Simulation summary

Compound & Space group & Functional & Remark & Formation energy [eV per atom] \\
\hline
orthorhombic Hf$_{2}$Zr$_{3}$C$_{2}$N$_{3}$ & Immm, No. 71 & PET-OMAD-S (machine-learned potential) & - & -1.62 \\
monoclinic In$_{3}$Al$_{2}$GaS$_{3}$Se$_{3}$ & Cm, No. 8 & optB88-vdW & doubtful: it includes the strain energy of another functional's geometry & -0.72 \\
trigonal SnGe$_{4}$Si & P3m1, No. 156 & PET-MAD-S 1.6 (machine-learned potential) & - & 0.06 \\
trigonal ordered Sn$_{0.5}$Ge$_{0.5}$ & P3m1, No. 156 & PET-MAD-S 1.6 (machine-learned potential) & - & 0.09 \\
triclinic In$_{3}$GaSe$_{5}$S & P1, No. 1 & PBE & - & -0.45 \\
trigonal Sn$_{2}$CGe & P3m1, No. 156 & PBE & - & 0.66 \\
cubic Ca$_{3}$ZnF$_{8}$ & Pm$\bar{3}$m, No. 221 & revPBE & - & -3.65 \\
CsCl-type LiAg & Pm$\bar{3}$m, No. 221 & LDA & doubtful: it includes the strain energy of another functional's geometry & -0.19 \\